DFT results

AM05 predicts that Sr3CaS2O2 [Cmmm] (remark: doubtful: the cell and its end members may not have kept one structure) has a mixing enthalpy with respect to Cmmm Sr$_3$CaO$_4$ and Cmmm Sr$_3$CaS$_4$ of 256.7 meV atom⁻¹.